1. amorphous Si3N4 with 4.3 NH2 and 4.3 NH per nm², reaction N-H* + Ru(EtCp)2 → N-Ru(EtCp)* + EtCpH (Ru(EtCp)2 = bis(ethylcyclopentadienyl)ruthenium) at a full inhibitor layer of dichlorodimethylsilane (bound by SiMe2Cl2 + H* → SiC2H6Cl* + HCl; 2.6 per nm²), less one molecule per cell,, 1.16 nm² cell, gas at 10 Pa: transition-state theory on optB88-vdW//r2SCAN+rVV10 (remark: not checked against measurements; its edge-sharing tetrahedra may be unusually reactive; one patch of a glass that a learned potential made; the slab has a lower form; with estimated vibrations) Arrhenius activation energy of the reaction from the adsorbed state at 250 °C 2.53 eV, log10 of the rate constant from the adsorbed state in s⁻¹ at 250 °C -11.5, log10(k_rev/s⁻¹) at 250 °C 4.1, Arrhenius activation energy for product desorption into the gas phase at 250 °C 1.10 eV, log10 of the rate coefficient for desorption of the gaseous product in s⁻¹ at 250 °C 7.8, log10 of the fraction of impinging molecules that react at 250 °C -19.8
2. non-crystalline SiO₂ with 4.1 surface OH groups per square nanometer, reaction O-H* + HfCl4 → O-HfCl3* + HCl at a full inhibitor layer of butyl(dimethylamino)dimethylsilane (bound by SiMe2(nBu)(NMe2) + H* → SiC6H15* + C2H7N; 2.1 per nm²), less one molecule per cell,, 1.45 nm² cell, gas at 10 Pa: transition-state theory on HSE06-D3(BJ)//r2SCAN+rVV10 (remark: not checked against measurements; one patch of a glass that a learned potential made; the slab has a lower form; with estimated vibrations) Arrhenius activation energy of the reaction from the adsorbed state at 250 °C 0.60 eV, log10 of the rate constant from the adsorbed state in s⁻¹ at 250 °C 7.3, log10(k_rev/s⁻¹) at 250 °C 9.8, log10 of the fraction of impinging molecules that react at 250 °C -0.4
3. clean (111) surface of copper, reaction HfCp(NMe2)3 → C11H22HfN3* + H* (by C-H scission; HfCp(NMe2)3 = (cyclopentadienyl)tris(dimethylamido)hafnium) at a full inhibitor layer of HCOOH (bound by HCOOH → CHO2* + ½ H2; 6.7 per nm²), less one molecule per cell,, 1.48 nm² cell, gas at 10 Pa: transition-state theory on optB88-vdW//r2SCAN+rVV10 (remark: not checked against measurements; with estimated vibrations) Arrhenius activation energy of the reaction from the adsorbed state at 250 °C 0.34 eV, log10 of the rate constant from the adsorbed state in s⁻¹ at 250 °C 9.8, log10(k_rev/s⁻¹) at 250 °C 7.9, log10 of the fraction of impinging molecules that react at 250 °C 0.0
4. clean (110) surface of molybdenum, reaction Hf(NMe2)4 → C8H23HfN4* + H* (by C-H scission; Hf(NMe2)4 = tetrakis(dimethylamido)hafnium) at a full inhibitor layer of pyridine (bound by pyridine → C5H4N* + ½ H2; 4.6 per nm²), 1.54 nm² cell, gas at 10 Pa: transition-state theory on rev-vdW-DF2//r2SCAN+rVV10 (remark: not checked against measurements; with estimated vibrations) Arrhenius activation energy of the reaction from the adsorbed state at 250 °C 2.01 eV, log10 of the rate constant from the adsorbed state in s⁻¹ at 250 °C -10.2, log10 of the fraction of impinging molecules that react at 250 °C -24.7
5. amorphous HfO2 with 6.7 OH per nm², reaction C3H9OSi* + H2O → C3H10OSi + OH* at a full inhibitor layer of methoxytrimethylsilane (bound by SiMe3(OMe) + H* → SiC3H9* + CH4O; 2.5 per nm²), 1.19 nm² cell, gas at 10 Pa: transition-state theory on ωB97M-V//r2SCAN+rVV10 (remark: r2SCAN+rVV10 missed its lab check on layers' densities and losses; one patch of a glass that a learned potential made) Arrhenius activation energy of the reaction from the adsorbed state at 250 °C 1.06 eV, log10 of the rate constant from the adsorbed state in s⁻¹ at 250 °C 2.2, log10(k_rev/s⁻¹) at 250 °C 9.5, Arrhenius activation energy for product desorption into the gas phase at 250 °C 0.56 eV, log10 of the rate coefficient for desorption of the gaseous product in s⁻¹ at 250 °C 11.7, log10 of the fraction of impinging molecules that react at 250 °C -5.5
6. clean (110) surface of tungsten, reaction MoCp2H2 → C10H11Mo* + H* (by C-H scission; MoCp2H2 = bis(cyclopentadienyl)dihydridomolybdenum) at a full inhibitor layer of bis(dimethylamino)dimethylsilane (bound by SiMe2(NMe2)2 → SiC4H12N* + C2H6N*; 1.3 per nm²), 1.48 nm² cell, gas at 10 Pa: transition-state theory on r2SCAN+rVV10 (remark: not checked against measurements; an unconfirmed saddle; other bonds change too; the inhibitors move aside, over an unknown barrier; the top may be a constrained point on the way into the layer; with estimated vibrations) Arrhenius activation energy of the reaction from the adsorbed state at 250 °C 0.72 eV, log10 A (s⁻¹), reaction from the adsorbed state, 250 °C 12.0, log10 of the rate constant from the adsorbed state in s⁻¹ at 250 °C 5.0, log10(k_rev/s⁻¹) at 250 °C 3.2, log10 of the fraction of impinging molecules that react at 250 °C -6.4
7. clean (0001) surface of ruthenium, reaction [CHO2]* + HfCl4 → Cl* + [CHO2]HfCl3* at a full inhibitor layer of HCOOH (bound by HCOOH → CHO2* + ½ H2; 7.6 per nm²), 1.57 nm² cell, gas at 10 Pa: transition-state theory on r2SCAN+rVV10 (remark: not checked against measurements; from a constrained structure, not a true saddle; the top may be a constrained point on the way into the layer; with estimated vibrations) Arrhenius activation energy of the reaction from the adsorbed state at 250 °C 0.80 eV, log10 A (s⁻¹), reaction from the adsorbed state, 250 °C 13.1, log10 of the rate constant from the adsorbed state in s⁻¹ at 250 °C 5.4, log10(k_rev/s⁻¹) at 250 °C 4.6, log10 of the site-normalized forward reaction rate in s⁻¹ at 250 °C, treating the reaction as irreversible 2.5
8. non-crystalline Al₂O₃ with 7.2 surface OH groups per square nanometer, reaction O-H* + HfI4 → O-HfI3* + HI, 1.11 nm² cell, gas at 10 Pa: transition-state theory on HSE06-D3(BJ)//r2SCAN+rVV10 (remark: r2SCAN+rVV10 missed its lab check on sticking probabilities; a higher saddle may lie on the way; a lower path may exist; includes a surface proton's move; one patch of a glass that a learned potential made; other bonds change too; the slab has a lower form) Arrhenius activation energy of the reaction from the adsorbed state at 250 °C 0.99 eV, log10 of the rate constant from the adsorbed state in s⁻¹ at 250 °C 2.9
9. H-terminated Si(100)-(2×1), one H per surface dimer atom, reaction PH3 → PH2* + H* (opening one of the surface's Si-Si bonds), 1.18 nm² cell, gas at 10 Pa: transition-state theory on HSE06-D3(BJ)//r2SCAN+rVV10 (remark: r2SCAN+rVV10 missed its lab check on sticking probabilities) Arrhenius activation energy of the reaction from the adsorbed state at 250 °C 1.45 eV, log10 of the rate constant from the adsorbed state in s⁻¹ at 250 °C -2.5, log10(k_rev/s⁻¹) at 250 °C -2.7, log10 of the site-normalized forward reaction rate in s⁻¹ at 250 °C, treating the reaction as irreversible -10.4
10. non-crystalline Ta₂O₅ with 4.7 surface OH groups per square nanometer, reaction [C6H6N]* + MoCl5 → Cl* + [C6H6N]MoCl4 at a full inhibitor layer of aniline (bound by aniline + OH* → C6H6N* + H2O; 3.9 per nm²), less one molecule per cell,, 1.27 nm² cell, gas at 10 Pa: transition-state theory on r2SCAN+rVV10 (remark: not checked against measurements; an unconfirmed saddle; one patch of a glass that a learned potential made; the adsorbed precursor is ionized, so this holds only at about one per cell; the slab has a lower form; with estimated vibrations) Arrhenius activation energy of the reaction from the adsorbed state at 400 °C 0.45 eV, log10 A (s⁻¹), reaction from the adsorbed state, 400 °C 12.0, log10 of the rate constant from the adsorbed state in s⁻¹ at 400 °C 8.6
11. Cu₂O(100) model of the Cu native oxide, with 5.6 bridging OH sites per nm², reaction Ru(EtCp)2 → C14H17Ru* + H* (by C-H scission, and then H2O leaves to the gas; Ru(EtCp)2 = bis(ethylcyclopentadienyl)ruthenium) at a full inhibitor layer of ethanol (bound by EtOH + OH* → C2H5O* + H2O; 5.6 per nm²), less one molecule per cell,, 1.43 nm² cell, gas at 10 Pa: transition-state theory on r2SCAN+rVV10 (remark: not checked against measurements; from a constrained structure, not a true saddle; the highest top is that of the by-product's leaving; with estimated vibrations) Arrhenius activation energy of the reaction from the adsorbed state at 250 °C 1.76 eV, log10 A (s⁻¹), reaction from the adsorbed state, 250 °C 14.0, log10 of the rate constant from the adsorbed state in s⁻¹ at 250 °C -2.9, log10 of the fraction of impinging molecules that react at 250 °C -14.8
12. bare C54-TiSi2(001), reaction Mo(C6H6)2 → C12H11Mo* + H* (by C-H scission), 1.57 nm² cell, gas at 10 Pa: transition-state theory on r2SCAN+rVV10 (remark: this method missed its lab check on sticking probabilities; a lower, reacted state exists; the saddle may be that of another motion; the slab has a lower form) Arrhenius activation energy of the reaction from the adsorbed state at 250 °C 1.52 eV, log10 A (s⁻¹), reaction from the adsorbed state, 250 °C 12.9, log10 of the rate constant from the adsorbed state in s⁻¹ at 250 °C -1.8, log10(k_rev/s⁻¹) at 250 °C -19.8
13. hydroxylated m-ZrO₂(-111), bridging OH coverage 4.5 nm⁻², reaction O-H* + Hf(NMe2)4 → O-Hf(NMe2)3* + HNMe2 (Hf(NMe2)4 = tetrakis(dimethylamido)hafnium), 1.33 nm² cell, gas at 10 Pa: transition-state theory on HSE06-D3(BJ)//r2SCAN+rVV10 (remark: r2SCAN+rVV10 missed its lab check on sticking probabilities; includes a rearrangement of the surface) Arrhenius activation energy of the reaction from the adsorbed state at 250 °C 0.41 eV, log10 of the rate constant from the adsorbed state in s⁻¹ at 250 °C 9.3